First-principles data

Crystal & Symmetry & Method & ΔEf [eV atom⁻¹] \\
\hline
BaGeS₂ & #6 & HSE & -1.28 \\